Computed values

r2SCAN+rVV10 gives AcCe2Cs3Se6 in C2/m, no. 12 a mean Bader atomic volume of cesium of 39.3 Å^3, a mean Bader atomic volume of cerium of 21.9 Å^3, a mean Bader atomic volume of actinium of 26.2 Å^3 and a mean Bader atomic volume of selenium of 40.7 Å^3.